Computed values

Compound	Symmetry	Theory	Bulk modulus B [GPa]
C1 Nb2 Si1 Zr1	Cmcm, orthorhombic	r2SCAN	204